[HSE03] tetragonal GaAl₄Sb₅ (I4̄m2): theoretical Eg^dir = 1.363 eV [lab value: Al0.8Ga0.2Sb (alloy, F-43m): band gap 1.49 eV (300 K, cast ingot, p-type 8.6e17 to 2.8e18 cm-3, optical)]
[HSE06 hybrid DFT] monoclinic YP₅ (P2₁/m): theoretical Eg^dir = 1.366 eV
[HSE06 hybrid DFT] cubic Cs₂KIrH₆ (110) (Fm3̄m), d_slab = 12.4 Å: theoretical Eg^dir = 2.819 eV
[HSE06 hybrid DFT] monoclinic Y₂ScIn₃Se₆ (010) (C2/m), d_slab = 6.0 Å: theoretical Eg^dir = 1.258 eV